{"compound": "CsUCuSe3", "space_group": "Cmcm", "system": "+0.5% biaxial strain in the (100) plane", "method": "GGA-PBEsol", "calculated band gap [eV]": 0.00}
{"compound": "Mo2 Ta1", "space_group": "Fd-3m", "system": "lattice parameters set to TaV2 values", "method": "HSE", "calculated band gap [eV]": 0.00}
{"compound": "CFN", "space_group": "P4/nmm", "method": "r2SCAN+rVV10", "V/N [Å³/atom]": 16.5}
{"compound": "potassium hexafluoroiodate", "space_group": "R-3m", "method": "PET-MAD-S 1.6 (machine-learned potential)", "frequency of the lowest Γ-point optical mode (negative values denote imaginary frequencies) [cm-1]": -92.64}